Computed values

Crystal  Symmetry  Case  Theory  Maximum atomic moment m_max within PBEsol+U+V [μ_B]
MnFe2O4  #74  element: Mn  PBEsol+U+V (U and V by linear response)  4.15
Cr2O3  R-3c  element: Cr  PBEsol+U+V (U and V by linear response)  2.46
Cs2CuFeBr6  #139  element: Fe  PBEsol+U+V (U and V by linear response)  3.82
FeO  #71  element: Fe  PBEsol+U+V (U and V by linear response)  3.45
ZnFe3O6  #146  element: Fe  PBEsol+U+V (U and V by linear response)  3.84
Rb2HgNiF6  #225  element: Ni  PBEsol+U+V (U and V by linear response)  1.73
He2FeSiF6  I4/mmm  -  PBEsol+U+V (U and V by linear response)  3.46
Ba2FeWO6  #99  element: Fe  PBEsol+U+V (U and V by linear response)  3.32
GaMoO3  #148  element: Mo  PBEsol+U+V (U and V by linear response)  1.68
KLi2MnF6  #2  element: Mn  PBEsol+U+V (U and V by linear response)  4.18
LiMnVO4  Cmcm  element: Mn  PBEsol+U+V (U and V by linear response)  4.22